Calculations on the elementary step CH2OH* → HCHO* + H* at the Al/Ni-terminated (110) surface of NiAl with RPBE//rev-vdW-DF2 (remark: not checked against measurements) yield a reaction energy (each species adsorbed separately) of -0.28 eV.

With optB88-vdW//rev-vdW-DF2, we obtain for IrF3 in R-3c (remark: on a k-mesh that can miss the band edges) a computed band gap of 1.17 eV.

Calculations on the aqueous cleavage of the Si-O bond of Si(CH3)(OH)2-OSi(OH)3 (a cluster model of a low-k organosilicate) by acid hydrolysis with H3O⁺ (3 further explicit waters, etchant at 1 mol/L, associative path) with ωB97M-V/C-PCM//B3LYP-D4 (remark: this method missed its lab check; probably too high, as the hydronium must stay beside the bond) yield a Gibbs energy of the reactant complex relative to the separated reactants (25 °C) of 27.7 kJ/mol, a Gibbs energy of the first transition state relative to the separated reactants (Si-O forms and H transfer, 25 °C) of 91.1 kJ/mol, a Gibbs energy of the intermediate relative to the separated reactants (adduct, 25 °C) of 88.2 kJ/mol, a Gibbs energy of the second transition state relative to the separated reactants (Si-O breaks and H transfer, 25 °C) of 98.8 kJ/mol and a Gibbs energy of the product complex relative to the separated reactants (25 °C) of 48.7 kJ/mol.

Calculations on OH on N's site in free-standing monolayer h-BN with rev-vdW-DF2 (remark: such values missed their lab check) yield a transition level above valence band (+2/0) of -0.86 eV and a transition level relative to the vacuum level (+2/0) of -6.83 eV.

With transition-state theory on rev-vdW-DF2//r²SCAN+rVV10, we obtain for the reaction N-H* + SiCl4 → N-SiCl3* + HCl (first ligand exchange) on β-Si3N4(0001) surface with 6.0 NH2/nm² and 6.0 NH/nm² (cell cross-section 1.50 nm² parallel to the surface) (remark: r2SCAN+rVV10 missed its lab check on barriers; a lower path may exist) a log10 of the rate of crossing the barrier in s⁻¹ (from the gas at 1 Torr, per free site, 100 °C) of 1.6, a log10 of the rate of crossing the barrier in s⁻¹ (from the gas at 1 Torr, per free site, 200 °C) of 1.3, a log10 of the rate of crossing the barrier in s⁻¹ (from the gas at 1 Torr, per free site, 300 °C) of 1.2, a log10 of the rate of crossing the barrier in s⁻¹ (from the gas at 1 Torr, per free site, 400 °C) of 1.1, a log10 of the rate constant of crossing the barrier in s⁻¹ (from the adsorbed state, 100 °C) of 10.0 and a log10 of the rate constant of crossing the barrier in s⁻¹ (from the adsorbed state, 200 °C) of 10.6.

With PBEsol (partly with r²SCAN force constants) + T-matrix and Boltzmann transport, we obtain for the point defect Ti_Ge in Ge (germanium) (neutral charge state) (remark: the same calculation in r2SCAN missed its lab check; from a small supercell, whose images affect the defect strongly; the host's gap nearly or wholly closes in this functional) a threshold defect concentration (lowering the lattice thermal conductivity at 300 K by 10%) of 4.9e+18 cm⁻³ and a threshold defect concentration (lowering the lattice thermal conductivity at 300 K by 50%) of 1.1e+20 cm⁻³.

Calculations on the reaction Hf(NEtMe)4 → C12H31HfN4* + H* (by C-H scission; Hf(NEtMe)4 = tetrakis(ethylmethylamido)hafnium) at a full inhibitor layer of pyridine (bound by pyridine → C5H4N* + ½ H2; 4.7 per nm²) on Cu (111), bare (cell footprint 1.48 nm²) with rev-vdW-DF2//r²SCAN+rVV10 (remark: not checked against measurements; the inhibitors move aside, over an unknown barrier) yield a reaction energy (from the separated reactants to the adsorbed products) of 1.85 eV.

With LDA on r²SCAN+rVV10 geometries, we obtain for a wurtzite GaN(0001) film sandwiched between Zr-terminated ZrN(111) electrodes under short-circuit conditions (sharp-interface monodomain model, 8 cation planes, ZrN (NaCl prototype, Fm-3m) strained to the film's in-plane cell) (remark: the same calculation in HSE06 missed its lab check; carriers spilled into the film in r2SCAN+rVV10, so barriers and fields reflect a pinned band edge, not the interface; in GaN, electron barriers came out too high and hole barriers too low) an electron barrier (interface that the polarization points away from) of -0.92 eV, an electron barrier (interface that the polarization points toward) of 0.57 eV, a hole barrier (interface that the polarization points away from) of 2.84 eV and a hole barrier (interface that the polarization points toward) of 1.36 eV.

Calculations on the net deposition reaction Ru(CO)5 (g) + 6 Al(CH3)3 (g) -> RuAl6 (s) + 5 CO (g) + 18 CH3 (g) with optB88-vdW//rev-vdW-DF2 (remark: this method missed its lab check, putting depositions too far uphill) yield an electronic reaction energy of 33.47 eV, a reaction free energy with each gas at 1 bar (200 °C) of 21.63 eV, a reaction free energy with each gas at 1 bar (300 °C) of 19.53 eV and a reaction free energy with each gas at 1 bar (400 °C) of 17.45 eV.

Calculations on interstitial H next to interstitial H in 4H-SiC in P63mc (in its lowest form at each charge) with r²SCAN (remark: the pair may not be bound; not checked against measurements) yield a relaxation volume (charge +2, Fermi level at the valence band top) of 6.5 Å³, a relaxation volume (charge +2, Fermi level at the conduction band bottom) of 7.3 Å³, a slope of the formation energy with tensile biaxial strain in the (001) plane (charge +2, Fermi level at the valence band top) of -242 meV/%, a slope of the formation energy with tensile strain under uniaxial stress along [100] (charge +2, Fermi level at the valence band top, minimum over orientations) of -101 meV/% and a slope of the formation energy with tensile strain under uniaxial stress along [100] (charge +2, Fermi level at the valence band top, maximum over orientations) of -94 meV/%.

With HSE, we obtain for a near-interface arsenic vacancy at the Al2O3/In0.5Ga0.5As(001) interface with cation termination (cation-terminated In0.5Ga0.5As(001)/Al2O3, lower face, interface 2, 7.9 Å inside the In0.5Ga0.5As, 2 Ga + 2 In site coordination) (remark: one site in one model) a net spin moment (charge state 0) of 1 μB, a shortest distance across the vacancy, In-In (charge state 0) of 3.05 Å and a largest Hirshfeld spin of one atom, on Ga (charge state 0) of 0.30 μB.

With ωB97M-V//r²SCAN+rVV10, we obtain for the reaction NH3 → NH2* + H* (dissociative adsorption) on bare Al2O3(0001) (α phase) (cell cross-section 1.37 nm² parallel to the surface) (remark: r2SCAN+rVV10 missed its lab check on barriers) an activation barrier (from the adsorbed state) of 0.98 eV, a transition-state energy (relative to the separated reactants) of -0.79 eV and a reverse barrier of 0.12 eV.

With r²SCAN+rVV10//rev-vdW-DF2, we obtain for SiH3(ads) → SiH2(ads) + H(ads) on the Mo(321) surface (remark: the same calculation in rev-vdW-DF2 missed its lab check) an activation barrier from the adsorbed reactant of 0.09 eV.

With transition-state theory on r²SCAN+rVV10, we obtain for the reaction HfCp(NMe2)3 → C11H22HfN3* + H* (by C-H scission; HfCp(NMe2)3 = (cyclopentadienyl)tris(dimethylamido)hafnium) on W (110), bare (supercell area 1.13 nm², p_gas = 10 Pa) (remark: this method missed its lab check on sticking probabilities; assumes that the H is carried off; crowded by its periodic images; the adsorbed molecule has a nearly broken bond) a log10 of the net rate per site in s⁻¹, ignoring competing reactions (150 °C) of -0.4, a log10 of the net rate per site in s⁻¹, ignoring competing reactions (250 °C) of 1.7, a log10 of the net rate per site in s⁻¹, ignoring competing reactions (350 °C) of 3.1 and a log10 of the net rate per site in s⁻¹, ignoring competing reactions (450 °C) of 3.8.

Calculations on the point defect Si_N in ordered In0.125Al0.875N in Cm (atomically ordered alloy, substitution at the 2a Wyckoff site, 4 neighbouring Al atoms, average site–Al distance 1.94 Å, atoms exchanged with the pure elements) with HSE (remark: an unsure finite-size correction; not checked against measurements) yield a formation energy with Fermi level at valence band top (charge +5) of -0.33 eV.

Calculations on the reaction Al(EtCp)(CH3)2* → Al(CH3)2* + (EtCp)* on Al-terminated RuAl(100) with r²SCAN+rVV10//rev-vdW-DF2 (remark: this method puts whole depositions too far uphill) yield a reaction energy (each species adsorbed separately) of 0.16 eV.

With RPBE on r²SCAN+rVV10 geometries, we obtain for a wurtzite Al0.67Sc0.33N(0001) film sandwiched between Ti-terminated TiN(111) electrodes under short-circuit conditions (8 cation planes thick, ordered alloy with zigzag chains of the rarer cation, at -1% biaxial strain, rock-salt TiN strained to fit the film, abrupt single-domain model) (remark: not checked against measurements; the electrode is strained by up to 6.5%) an out-of-plane electric field in the film (negative if it opposes the polarization) of 5.9 MV/cm.

With ωB97M-V//PBE0-D3(BJ), we obtain for gaseous Ni(CH2CHCH2)2 a ground-state spin multiplicity of 1.

Calculations on loss of one H atom from adsorbed CH2 to the surface, forming CH* and H*, on Si-terminated NbSi2(10-12) with optB88-vdW//rev-vdW-DF2 (remark: not checked against measurements) yield a reaction energy (each species adsorbed separately) of -0.17 eV.

With LC-ωPBE-D3(BJ)/SMD//B3LYP-D4 with no outer waters, we obtain for the aqueous equilibrium [Co(H2O)6]²⁺ + CH5N ⇌ [Co(CH5N)(H2O)5]²⁺ + H2O (ligand, in any protonation state: methylamine) (remark: the same calculation in ωB97M-V/SMD missed its lab check; the method's mean absolute error on like measurements is 8.8 log units) a log10 of the binding constant at 25 °C of 4.6.

Calculations on the point defect P_i in α-quartz silica in P3221 with r²SCAN with HSE06 band edges (remark: a lower state may be missing; the host's gap may be too narrow) yield a transition level above valence band (+1/0) of 3.32 eV, a transition level below conduction band (+1/0) of 4.47 eV, a transition level above valence band (0/-1) of 5.28 eV and a transition level below conduction band (0/-1) of 2.52 eV.

With r²SCAN+rVV10 with spin–orbit coupling, we obtain for NO on Se's site in free-standing monolayer 2H-WSe2 (remark: such values missed their lab check) a transition level above valence band (+1/0) of -0.37 eV, a transition level below conduction band (+1/0) of 1.78 eV, a transition level relative to the vacuum level (+1/0) of -5.46 eV, a transition level above valence band (0/-1) of 0.76 eV, a transition level below conduction band (0/-1) of 0.65 eV and a transition level relative to the vacuum level (0/-1) of -4.33 eV.

Calculations on CH2C(C)NC/CoSi(100) with mixed Co/Si termination with optB88-vdW//rev-vdW-DF2 (remark: the same calculation in rev-vdW-DF2 missed its lab check) yield a formation energy (against CH4(g), NH3(g) and H2(g)) of 6.01 eV.

With PBE0-D3(BJ)//ωB97X-D3(BJ), we obtain for the gas-phase dissociative electron attachment e⁻ + MeSH → CH2SH⁻ + H (parent molecule: methanethiol) (remark: not checked against measurements) a thermochemical threshold energy at 0 K of 3.42 eV.